Calculated properties

[HISS] Zr3Ir2RhGa3 (P-62m), (10-10) surface, 18.6 Å film: vacuum work function = 4.16 eV
[MS-PBEl] CrW (P4/nmm, tetragonal), (001)-oriented surface, 6.0-Å-thick slab: vacuum work function = 4.30 eV
[r2SCAN] Mo3Nb2Ti (P4/mmm, tetragonal), (110)-oriented surface, 9.0-Å-thick slab: vacuum work function = 4.52 eV
[r2SCAN+rVV10] CuPtCo (P4mm, tetragonal), (110)-oriented surface, 7.6-Å-thick slab: vacuum work function = 4.99 eV